DFT results

Q: What does DFT (PBEsol) give for the (100) surface of Mg2CuInS4 in I-42m (11.2 Å film)?
A: The specific surface energy is 1.14 J/m².

Task: estimate the DFT (PBEsol) result for Cu₆MoO₈ in Pm3̄.
Answer: DOS within ~0.4 eV of E_F 0.557 states/eV per atom, near-E_F spin polarization 23.17 % and maximum site-projected spin moment 1.187 μ_B

Task: estimate the DFT (PBEsol) result for AgCdInS₃ in Cm.
Answer: shear modulus (VRH average) 16.15 GPa, E_Hill 44.57 GPa, Poisson's ratio ν_H in the Hill approximation 0.380, polycrystalline longitudinal sound velocity 4.108 km s⁻¹, S-wave velocity of the polycrystalline material 1.809 km s⁻¹ and Debye temperature Θ_D from the average sound velocity 210.2 K

Task: estimate the r2SCAN+SOC result for BaGe₂Ni₃ in P6₃/mmc.
Answer: DOS within ~0.4 eV of E_F 0.614 states/eV per atom

Q: What does r2SCAN meta-GGA give for the (001) surface of ordered Si₀.₅Sn₀.₅ in Fmmm (21.9 Å film, hydrogen-capped)?
A: The work function φ is 4.04 eV.

Q: What does MACE-MPA-0 (machine-learned potential) give for CoIn₆ in P4/mmm?
A: The volume is 23.8 Å³/atom.

Q: What does DFT (PBEsol) give for the (010) surface of Ni2AgSn in Ama2 (9.6 Å film)?
A: The computed band gap E_g is 0.00 eV.

Task: estimate the PET-OMat-S (machine-learned potential) result for Ag_Y in ThSi2-type yttrium disilicide (1 in 18).
Answer: substitution energy E_sub 3.66 eV

Task: estimate the r2SCAN+SOC result for the (001) surface of AgCaSr in C2/m (7.2 Å film).
Answer: specific surface energy 0.56 J/m²

Q: What does r2SCAN meta-GGA give for Bi_S in chalcopyrite silver thioaluminate in I4̄2d (1 in 16)?
A: The total magnetization of the cell is 1 μ_B and the maximum site-projected spin moment is 0.256 μ_B.

Q: What does r2SCAN+D3(BJ) give for V_Nb⁰ in NbS₄W in P1 (36-atom cell, from the pure elements)?
A: The E_f is 7.26 eV.

Task: estimate the HSE12 result for the (010) surface of Au₂Y₃Zn₃ in Cmcm (10.3 Å film).
Answer: work function φ 3.10 eV

Q: What does DFT (PBEsol) give for CoCrNb in Amm2?
A: The DOS within ~0.4 eV of E_F is 1.192 states/eV per atom.

Task: estimate the r2SCAN meta-GGA result for BaCuSn in P63/mmc.
Answer: DOS within ~0.4 eV of E_F 0.684 states/eV per atom

Q: What does mBEEF give for Ta3NbZn4 in I4mm?
A: The volume is 16.4 Å³/atom.

Task: estimate the PET-OMat-S (machine-learned potential) result for CoHf₂Sn in P2₁/m.
Answer: volume 19.5 Å³/atom

Task: estimate the r2SCAN meta-GGA result for the (0001) surface of Pd2SnSe3 in P-3m1 (5.0 Å film).
Answer: specific surface energy 0.37 J/m²

Q: What does DFT (PBEsol) give for CoHf₅Ru₄ in P4/mmm?
A: The C33 is 372.0 GPa, the C44 is 75.72 GPa, the Poisson's ratio ν_H in the Hill approximation is 0.303, the polycrystalline longitudinal sound velocity is 4.889 km s⁻¹, the S-wave velocity of the polycrystalline material is 2.600 km s⁻¹ and the Debye temperature Θ_D from the average sound velocity is 341.6 K.

Q: What does rev-vdW-DF2 give for CaIrSn in P31m?
A: The DOS within ~0.4 eV of E_F is 0.492 states/eV per atom.

Task: estimate the DFT (PBEsol) result for Au₈Hf in I4/mmm.
Answer: E_f -0.19 eV atom⁻¹

Task: estimate the HSE06 hybrid DFT result for the (11-20) surface of CsScCdBr6 in P312 (3.5 Å film).
Answer: electron affinity χ 2.64 eV

Task: estimate the DFT-LDA result for a (001)-oriented film of Pd₂Te (about 12 Å thick, with Pt for the outermost Pd).
Answer: computed band gap E_g 0.00 eV

Task: estimate the DD-r2SCANH result for bismuth sulphide (Bi₂S₃) in P1̄.
Answer: computed largest eigenvalue gap in the neighborhood of the Fermi level 1.286 eV and computed highest occupied to lowest unoccupied eigenvalue gap 1.286 eV
Experimentally, Bi2S3 (orthorhombic, Pnma) has a band gap of 1.25 eV.

Q: What does PET-MAD-S 1.6 (machine-learned potential) give for AgAu₁₀Sb₂Zn in I4/mmm?
A: The bulk modulus is 99 GPa.